DFT results

Task: estimate the harmonic transition-state theory on optB88-vdW//rev-vdW-DF2 result for the reaction CH3CH2CH3* → CH3CH2CH2* + H* on Ru(0001) (remark: the same calculation in rev-vdW-DF2 missed its lab check on barriers).
Answer: log10 k_fwd (s⁻¹) at 200 °C 5.7, log10 k_fwd (s⁻¹) at 300 °C 6.8, log10 k_fwd (s⁻¹) at 400 °C 7.7, log10 of the reverse reaction rate per site in s⁻¹ at unit coverages and 300 °C 6.7 and log10 of the reactive sticking coefficient at 300 °C -4.3

Task: estimate the harmonic transition-state theory on r2SCAN+rVV10//rev-vdW-DF2 result for CHCCHCCH* dissociation into CHCCH* and CHC* on Mo(110) (remark: the same calculation in rev-vdW-DF2 missed its lab check on barriers; the barrier may be too low, as DFT didn't follow the whole path).
Answer: log10 k_fwd (s⁻¹) at 200 °C 2.7, log10 k_fwd (s⁻¹) at 300 °C 4.5, log10 k_fwd (s⁻¹) at 400 °C 5.8 and log10 of the reverse reaction rate per site in s⁻¹ at unit coverages and 300 °C 0.0

Task: estimate the harmonic transition-state theory on RPBE//rev-vdW-DF2 result for the elementary step POF₃* + * → PF₃* + O* on Rh(111) (remark: the reactant is unbound in this method, so this means little).
Answer: log10 k_fwd (s⁻¹) at 200 °C 12.1, log10 k_fwd (s⁻¹) at 300 °C 12.3 and log10 k_fwd (s⁻¹) at 400 °C 12.4

Q: What does harmonic transition-state theory on optB88-vdW//rev-vdW-DF2 give for Ir(CH₂CHCH₂)(CO)₂* dissociation into Ir(CH₂CHCH₂)(CO)* and CO* on Ir(211) (remark: the same calculation in rev-vdW-DF2 missed its lab check on barriers)?
A: The log10 k_fwd (s⁻¹) at 200 °C is 12.6, the log10 k_fwd (s⁻¹) at 300 °C is 12.7, the log10 k_fwd (s⁻¹) at 400 °C is 12.7 and the log10 of the reverse reaction rate per site in s⁻¹ at unit coverages and 300 °C is 5.9.

Q: What does harmonic transition-state theory on rev-vdW-DF2 give for F atom transfer from adsorbed MoF₆ to the Si-terminated (112) surface of tetragonal MoSi₂, leaving MoF₅* (remark: this method missed its lab check on barriers; the saddle is mainly another motion than the bond's breaking)?
A: The log10 k_fwd (s⁻¹) at 200 °C is 9.2, the log10 k_fwd (s⁻¹) at 300 °C is 9.8, the log10 k_fwd (s⁻¹) at 400 °C is 10.2, the log10 of the reverse reaction rate per site in s⁻¹ at unit coverages and 300 °C is 0.4 and the log10 of the reactive sticking coefficient at 300 °C is 0.0.